With BEEF-vdW, we obtain for vanadium at the Cr position in scheelite-type strontium chromate (25% V) a total spin magnetic moment of the cell of 1 Bohr magnetons and a max. atomic spin moment ms of 0.189 Bohr magnetons.
With DFT-r2SCAN, we obtain for Bi3Sb2Se2 in P-1 a volume per atom of 32.4 Å³/atom.